Simulation summary

crystal	symmetry	functional	MgBiS₂Br–MgBiS₂I mixing energy (C2/m endmembers as reference) [meV per atom]
Bi₂BrIMg₂S₄	Cm	vdW-DF-cx	-2.874